First-principles data

We ran r2SCAN on r2SCAN+rVV10 geometries on a Cl atom (in Cl3Zr; bonded to Zr; accepting an H bond from O; Cl-Zr 2.46 Å) of the adsorbed product of the step O-H* + ZrCl4 → O-ZrCl3* + HCl on hydroxylated (0001) surface of α-Al2O3 with a bridging OH density of 15.3 nm⁻² (θ = 0.73 nm⁻²) (remark: the product may have lower forms) and found that its initial-state Bader charge of Cl (no core hole) is -0.69 e, its Bader charge on core-ionised Cl, counting the hole's positive charge is 0.05 e and its ΔN_Bader of the adsorbate (core-hole state minus ground state, overestimates charge transfer) is 0.19.
We ran r2SCAN on r2SCAN+rVV10 geometries on a Cl atom (in BCl3HHfO2; bonded to Hf; one of 3 alike) of the adsorbed product of the step B-O-H* + HfCl4 → B-O-HfCl3* + HCl (earlier: BCl3 binds at O-H and loses Cl as HCl, then H2O replaces the grafted group's Cl with OH, releasing HCl (twice)) on α-cristobalite SiO2(101) with 4.9 single silanols per nm² (coverage 0.61 per nm²) (remark: the product may have lower forms) and found that its initial-state Bader charge of Cl (no core hole) is -0.60 e, its Bader charge on core-ionised Cl, counting the hole's positive charge is 0.12 e, its ΔN_Bader of the adsorbate (core-hole state minus ground state, overestimates charge transfer) is 0.10 and its full span of initial-state Cl 2p3/2 XPS shifts within the set of like atoms (highest − lowest) is 0.14 eV.
We ran r2SCAN on r2SCAN+rVV10 geometries on a Cl atom (bonded to Si of the surface; one of 2 alike) of reacted GeCl4 (split into Cl2Ge (on Si) and 2 × Cl (on Si)) on p(2×2) asymmetric-dimer reconstruction of clean Si(100) (θ = 0.85 nm⁻²) (remark: other products may be lower) and found that its initial-state Bader charge of Cl (no core hole) is -0.76 e, its Bader charge on core-ionised Cl, counting the hole's positive charge is -0.03 e and its ΔN_Bader of the adsorbate (core-hole state minus ground state, overestimates charge transfer) is 0.17.